DFT results

Calculations on an O atom (of a hydroxyl; neighbours Zn at 2.20 Å (which has 6 O), In at 2.22 Å (5 O), Zn at 2.30 Å (4 O), In at 2.53 Å (5 O); H at 0.984 Å; 0.98 Å from the defect) at interstitial H (charge -1; as a hydroxyl; nearest metals Zn at 2.2 Å, Zn at 2.7 Å, In at 2.7 Å, Zn at 2.7 Å and Zn at 2.8 Å) in amorphous mixed oxide of indium, gallium and zinc in the atomic proportions 1:1:4 with HSE06 on r2SCAN geometries (remark: such values missed their lab check; a learned potential made the glass; it may ionize in a larger cell; metals trap two of the electrons, and in HSE06 such forms are almost never as stable as charge +1) yield a ¹⁷O quadrupolar coupling constant C_Q of -4.59 MHz and a quadrupolar asymmetry of 0.42.
With LAK on r2SCAN geometries, we obtain for an O atom (of a hydroxyl; neighbours In at 2.24 Å (which has 6 O), In at 2.25 Å (6 O), In at 2.25 Å (5 O); H at 0.977 Å; 0.98 Å from the defect) at interstitial H (charge +1; as a hydroxyl; nearest metals In at 2.8 Å, In at 2.8 Å, Ga at 2.8 Å, In at 2.9 Å and Ga at 2.9 Å) in amorphous InGaZnO4 of low density (4.75 g/cm³) (remark: such values missed their lab check; a learned potential made the glass) a ¹⁷O quadrupolar coupling constant C_Q of -5.67 MHz and a quadrupolar asymmetry of 0.34.
With HSE06 on r2SCAN geometries, we obtain for an O atom (bonded to 3 In and 1 Ga; 2.87 Å from the defect) at an O vacancy holding one H (charge -1; as H on metal; the missing O was bonded to 3 In and 1 Ga; nearest metals In at 1.6 Å, In at 1.7 Å, In at 2.5 Å, In at 3.3 Å and In at 3.4 Å) in amorphous mixed oxide of indium, gallium and zinc in the atomic proportions 4:1:1 (remark: such values missed their lab check; a learned potential made the glass; it may ionize in a larger cell; metals trap two of the electrons, and in HSE06 such forms are almost never as stable as charge +1) a ¹⁷O quadrupolar coupling constant C_Q of -1.93 MHz.
Calculations on an O atom (bonded to 2 In and 1 Zn; 3.93 Å from the defect) at an O vacancy (charge 0; the missing O was bonded to 2 In and 2 Zn; nearest metals In at 2.0 Å, In at 2.2 Å, Zn at 2.6 Å, Zn at 3.1 Å and In at 3.7 Å) in amorphous mixed oxide of indium, gallium and zinc in the atomic proportions 2:1:2 with HSE06 on r2SCAN geometries (remark: such values missed their lab check; a learned potential made the glass; it may ionize in a larger cell; the sign means little, as η is near 1) yield a ¹⁷O quadrupolar coupling constant C_Q of -3.44 MHz.
Calculations on an O atom (bonded to 4 In at 2.15 to 2.26 Å) in amorphous mixed oxide of indium, gallium and zinc in the atomic proportions 10:1:1 (melt-quench model no. 4, without defects) with HSE06 on r2SCAN geometries (remark: such values missed their lab check; a learned potential made the glass) yield a ¹⁷O quadrupolar coupling constant C_Q of 2.26 MHz.
Calculations on an O atom (bonded to 2 Ga and 1 Zn; 3.87 Å from the defect) at an O vacancy (charge 0; the missing O was bonded to 3 Ga; nearest metals Ga at 1.6 Å, Ga at 1.6 Å, Ga at 2.3 Å, Ga at 3.3 Å and Ga at 3.7 Å) in amorphous gallium-zinc oxide (5:1 Ga:Zn) with DFT-r2SCAN (remark: such values missed their lab check; a learned potential made the glass) yield a ¹⁷O quadrupolar coupling constant C_Q of 4.21 MHz and a quadrupolar asymmetry of 0.87.
With LAK on r2SCAN geometries, we obtain for an O atom (bonded to 1 Ga and 3 Zn; 3.15 Å from the defect) at interstitial H (charge -1; as a hydroxyl; nearest metals Ga at 2.5 Å, In at 2.8 Å, Zn at 2.8 Å, Zn at 3.2 Å and Ga at 3.3 Å) in amorphous mixed oxide of indium, gallium and zinc in the atomic proportions 3:1:2 (remark: such values missed their lab check; a learned potential made the glass; it may ionize in a larger cell; metals trap two of the electrons, and in HSE06 such forms are almost never as stable as charge +1) a ¹⁷O quadrupolar coupling constant C_Q of -1.14 MHz.
With DFT-r2SCAN, we obtain for an O atom (bonded to 1 In, 1 Ga and 1 Zn at 1.81 to 2.05 Å) in amorphous mixed oxide of indium, gallium and zinc in the atomic proportions 2:1:1 (melt-quench model no. 1, without defects) (remark: such values missed their lab check; a learned potential made the glass) a ¹⁷O quadrupolar coupling constant C_Q of 5.44 MHz and a quadrupolar asymmetry of 0.49.
With r2SCAN with semicore states, we obtain for an O atom (bonded to 3 In and 1 Ga at 2.11 to 2.28 Å) in amorphous In-Ga oxide (In:Ga = 1:1) (defect-free, quenched sample 4) (remark: such values missed their lab check; a learned potential made the glass) a ¹⁷O quadrupolar coupling constant C_Q of -2.45 MHz.
With HSE06 on r2SCAN geometries, we obtain for an O atom (bonded to 2 In and 2 Ga; to 2 In and 1 Ga without the defect; 2.62 Å from the defect) at an O vacancy holding one H (charge -1; as H on metal; the missing O was bonded to 2 In and 1 Ga; nearest metals Ga at 1.6 Å, In at 1.9 Å, In at 2.3 Å, In at 3.2 Å and Zn at 3.3 Å) in amorphous In-Ga-Zn oxide (In:Ga:Zn = 1:2:1) (remark: such values missed their lab check; a learned potential made the glass; metals trap two of the electrons, and in HSE06 such forms are almost never as stable as charge +1) a ¹⁷O quadrupolar coupling constant C_Q of -3.85 MHz.
Calculations on an O atom (bonded to 1 In and 2 Ga; 2.69 Å from the defect) at an O vacancy (charge 0; the missing O was bonded to 2 In and 1 Ga; nearest metals In at 1.7 Å, In at 1.8 Å, Ga at 2.4 Å, In at 3.0 Å and Ga at 3.4 Å) in amorphous In-Ga-Zn oxide (In:Ga:Zn = 3:2:1) with HSE06 on r2SCAN geometries (remark: such values missed their lab check; a learned potential made the glass) yield a ¹⁷O quadrupolar coupling constant C_Q of 5.51 MHz.
With DFT-r2SCAN, we obtain for an O atom (bonded to 2 Ga; to 1 In and 2 Ga without the defect; 2.39 Å from the defect) at an O vacancy holding one H (charge +1; as H on metal; the missing O was bonded to 1 In and 2 Ga; nearest metals Ga at 2.1 Å, In at 2.3 Å, Ga at 2.7 Å, Ga at 3.3 Å and In at 3.5 Å) in amorphous indium-gallium oxide (3:1 In:Ga) (remark: such values missed their lab check; a learned potential made the glass) a ¹⁷O quadrupolar coupling constant C_Q of -4.52 MHz and a quadrupolar asymmetry of 0.75.